[r2SCAN+U] monoclinic Ca3LuTi4O12 (space group Pm): 2p-projected electron count per O site in the occupied bands = 5.1, centre of gravity of the occupied O 2p states with respect to the Fermi energy = -5.43 eV
[DFT-r2SCAN] cubic In7RhGeO8 (space group F-43m): 5s-projected electron count per In site in the occupied bands = 0.9, normalized first moment of the occupied In 5s projected density of states about the VBM = -4.08 eV, 5p-projected electron count per In site in the occupied bands = 1.1, normalized first moment of the occupied In 5p projected density of states about the VBM = -2.96 eV, 4d-projected electron count per Rh site in the occupied bands = 8.5, normalized first moment of the occupied Rh 4d projected density of states about the VBM = -1.27 eV
[r2SCAN+rVV10] triclinic C16H14N2S3 (space group P-1): 2p-projected electron count per C site in the occupied bands = 2.8, normalized first moment of the occupied C 2p projected density of states about the VBM = -5.04 eV, 1s-projected electron count per H site in the occupied bands = 0.7, normalized first moment of the occupied H 1s projected density of states about the VBM = -6.12 eV, 2p-projected electron count per N site in the occupied bands = 3.6, normalized first moment of the occupied N 2p projected density of states about the VBM = -3.48 eV
[r2SCAN+U] InVF6 (space group P-31c): 5s-projected electron count per In site in the occupied bands = 0.4, normalized first moment of the occupied In 5s projected density of states about the VBM = -7.47 eV, 5p-projected electron count per In site in the occupied bands = 0.5, normalized first moment of the occupied In 5p projected density of states about the VBM = -5.80 eV, 3d-projected electron count per V site in the occupied bands = 2.9, normalized first moment of the occupied V 3d projected density of states about the VBM = -2.23 eV
[DFT-r2SCAN] Pr2Si2O7 (space group P21/c): 5d-projected electron count per Pr site in the occupied bands = 1.1, normalized first moment of the occupied Pr 5d projected density of states about the VBM = -2.39 eV, 3p-projected electron count per Si site in the occupied bands = 0.9, normalized first moment of the occupied Si 3p projected density of states about the VBM = -3.61 eV, 2p-projected electron count per O site in the occupied bands = 5.0, normalized first moment of the occupied O 2p projected density of states about the VBM = -1.97 eV
[r2SCAN+rVV10] orthorhombic (NH4)2Cd3(SO4)3(OH)2·2H2O (space group Cmc2_1): 3p-projected electron count per S site in the occupied bands = 1.2, normalized first moment of the occupied S 3p projected density of states about the VBM = -6.06 eV, 2p-projected electron count per O site in the occupied bands = 5.0, normalized first moment of the occupied O 2p projected density of states about the VBM = -3.00 eV
[DFT-r2SCAN] monoclinic Sc3NTe3 (space group P2_1/c): 5p-projected electron count per Te site in the occupied bands = 4.7, normalized first moment of the occupied Te 5p projected density of states about the VBM = -2.55 eV
[DFT-r2SCAN] NbMn4Zn (space group F-43m): 4d-projected electron count per Nb site in the occupied bands = 4.6, centre of gravity of the occupied Nb 4d states with respect to the Fermi energy = -2.26 eV, 3d-projected electron count per Mn site in the occupied bands = 5.9, centre of gravity of the occupied Mn 3d states with respect to the Fermi energy = -2.39 eV, 3d-projected electron count per Zn site in the occupied bands = 9.9, centre of gravity of the occupied Zn 3d states with respect to the Fermi energy = -7.25 eV
[DFT-r2SCAN] tetragonal SrLa2In3 (space group P4/mmm): 5d-projected electron count per La site in the occupied bands = 2.2, centre of gravity of the occupied La 5d states with respect to the Fermi energy = -1.87 eV, 4f-projected electron count per La site in the occupied bands = 0.1, centre of gravity of the occupied La 4f states with respect to the Fermi energy = -1.01 eV, 5s-projected electron count per In site in the occupied bands = 1.3, centre of gravity of the occupied In 5s states with respect to the Fermi energy = -5.35 eV
[r2SCAN+U] monoclinic K2Mn3F8 (space group C2/m): 3p-projected electron count per K site in the occupied bands = 6.0, normalized first moment of the occupied K 3p projected density of states about the VBM = -12.23 eV, 3d-projected electron count per Mn site in the occupied bands = 5.1, normalized first moment of the occupied Mn 3d projected density of states about the VBM = -2.07 eV, 2p-projected electron count per F site in the occupied bands = 5.7, normalized first moment of the occupied F 2p projected density of states about the VBM = -4.39 eV
[r2SCAN+rVV10] orthorhombic Pb2GeSbS5 (space group Cmc2_1): 6s-projected electron count per Pb site in the occupied bands = 2.0, centre of gravity of the occupied Pb 6s states with respect to the Fermi energy = -8.41 eV, 6p-projected electron count per Pb site in the occupied bands = 1.5, 4s-projected electron count per Ge site in the occupied bands = 1.4, centre of gravity of the occupied Ge 4s states with respect to the Fermi energy = -9.59 eV, 4p-projected electron count per Ge site in the occupied bands = 2.2
[DFT-r2SCAN] La2Ga5Al (space group Amm2): 4p-projected electron count per Ga site in the occupied bands = 2.0, centre of gravity of the occupied Ga 4p states with respect to the Fermi energy = -3.00 eV, 3p-projected electron count per Al site in the occupied bands = 1.9, centre of gravity of the occupied Al 3p states with respect to the Fermi energy = -3.20 eV
[DFT-r2SCAN] hexagonal Cm3CoAl3Ge2 (space group P-62m): 3p-projected electron count per Al site in the occupied bands = 2.0, centre of gravity of the occupied Al 3p states with respect to the Fermi energy = -3.27 eV, 4s-projected electron count per Ge site in the occupied bands = 1.2, centre of gravity of the occupied Ge 4s states with respect to the Fermi energy = -8.90 eV, 4p-projected electron count per Ge site in the occupied bands = 2.8, centre of gravity of the occupied Ge 4p states with respect to the Fermi energy = -2.80 eV
[DFT-r2SCAN] monoclinic Sc8C2N3 (space group C2/m): 3d-projected electron count per Sc site in the occupied bands = 1.6, centre of gravity of the occupied Sc 3d states with respect to the Fermi energy = -2.34 eV, 2p-projected electron count per C site in the occupied bands = 3.5, centre of gravity of the occupied C 2p states with respect to the Fermi energy = -2.28 eV, 2p-projected electron count per N site in the occupied bands = 4.3, centre of gravity of the occupied N 2p states with respect to the Fermi energy = -3.96 eV
[DFT-r2SCAN] ScPt5Ga (space group P4/mmm): 3d-projected electron count per Sc site in the occupied bands = 1.8, centre of gravity of the occupied Sc 3d states with respect to the Fermi energy = -2.85 eV, 5d-projected electron count per Pt site in the occupied bands = 9.0, centre of gravity of the occupied Pt 5d states with respect to the Fermi energy = -3.02 eV, 4s-projected electron count per Ga site in the occupied bands = 1.2, centre of gravity of the occupied Ga 4s states with respect to the Fermi energy = -7.26 eV
[DFT-r2SCAN] Sc2(HPO3)3 (space group P63/m): 3d-projected electron count per Sc site in the occupied bands = 1.1, normalized first moment of the occupied Sc 3d projected density of states about the VBM = -2.88 eV, 1s-projected electron count per H site in the occupied bands = 1.1, normalized first moment of the occupied H 1s projected density of states about the VBM = -3.24 eV, 3p-projected electron count per P site in the occupied bands = 1.4, normalized first moment of the occupied P 3p projected density of states about the VBM = -4.66 eV
[DFT-r2SCAN] cubic Np(BH4)3 (space group Fm-3c): 1s-projected electron count per H site in the occupied bands = 0.9, normalized first moment of the occupied H 1s projected density of states about the VBM = -5.13 eV
[DFT-r2SCAN] tetragonal Pd5InBi (space group P4/mmm): 4d-projected electron count per Pd site in the occupied bands = 9.4, centre of gravity of the occupied Pd 4d states with respect to the Fermi energy = -2.84 eV, 5s-projected electron count per In site in the occupied bands = 1.2, centre of gravity of the occupied In 5s states with respect to the Fermi energy = -6.15 eV, 5p-projected electron count per In site in the occupied bands = 1.9, centre of gravity of the occupied In 5p states with respect to the Fermi energy = -3.86 eV
[r2SCAN+rVV10] trigonal Cs2LaNpSe4 (space group P-3m1): 5f-projected electron count per Np site in the occupied bands = 4.2, normalized first moment of the occupied Np 5f projected density of states about the VBM = -0.93 eV, 4p-projected electron count per Se site in the occupied bands = 4.8, normalized first moment of the occupied Se 4p projected density of states about the VBM = -2.89 eV
[DFT-r2SCAN] orthorhombic NbRhSi (space group Pnma): 4d-projected electron count per Nb site in the occupied bands = 4.3, centre of gravity of the occupied Nb 4d states with respect to the Fermi energy = -2.60 eV, 4d-projected electron count per Rh site in the occupied bands = 8.3, centre of gravity of the occupied Rh 4d states with respect to the Fermi energy = -3.43 eV, 3p-projected electron count per Si site in the occupied bands = 2.8, centre of gravity of the occupied Si 3p states with respect to the Fermi energy = -4.02 eV
[DFT-r2SCAN] monoclinic Mg2Pd3 (space group C2/m): 4d-projected electron count per Pd site in the occupied bands = 9.6, centre of gravity of the occupied Pd 4d states with respect to the Fermi energy = -2.84 eV
[DFT-r2SCAN] LaFe2Al3 (space group Cmcm): 3p-projected electron count per Al site in the occupied bands = 2.3, centre of gravity of the occupied Al 3p states with respect to the Fermi energy = -2.88 eV
[DFT-r2SCAN] hexagonal RbGa3(SeO3)2F6 (space group P6_3mc): 4p-projected electron count per Rb site in the occupied bands = 6.0, normalized first moment of the occupied Rb 4p projected density of states about the VBM = -8.24 eV, 4s-projected electron count per Ga site in the occupied bands = 0.5, normalized first moment of the occupied Ga 4s projected density of states about the VBM = -6.48 eV, 4p-projected electron count per Ga site in the occupied bands = 0.7, normalized first moment of the occupied Ga 4p projected density of states about the VBM = -4.49 eV
[r2SCAN+rVV10] monoclinic NaUO3Cl (space group P2_1/m): 6d-projected electron count per U site in the occupied bands = 1.7, normalized first moment of the occupied U 6d projected density of states about the VBM = -3.36 eV, 5f-projected electron count per U site in the occupied bands = 2.6, normalized first moment of the occupied U 5f projected density of states about the VBM = -1.85 eV, 2p-projected electron count per O site in the occupied bands = 4.4, normalized first moment of the occupied O 2p projected density of states about the VBM = -2.45 eV